compound	case	method	CBM depth below vacuum [eV]	lab value
alpha-quartz silica(0001) surface	5.5-Å-thick slab	PBEsol	4.74	SiO2 (amorphous): electron affinity 0.9 eV (298 K)